elemental silicon-I, substitutional Pt impurity, charge +1, spin 1/2, about C3v symmetry / hybrid DFT (HSE06) / net spin on all the Pt atoms 0.20 electrons / net spin on all the Si atoms 0.80 electrons